First-principles data

## GeSi2 (P-3m1, #164)
HSE06 hybrid DFT results
calculated band gap E_g: 1.11 eV

## cobalt gallium germanide (Co2GaGe) (Fm-3m, #225)
DFT (PBEsol) results
D(E) averaged from about 0.2 eV below to about 0.2 eV above E_F: 0.403 states/eV per atom
average electron speed at the Fermi level: 4.644 10⁵ m/s
spin polarization near E_F: 29.31 %
G_H: 60.00 GPa
aggregate Young's modulus Y (VRH): 163.0 GPa
C11: 271.3 GPa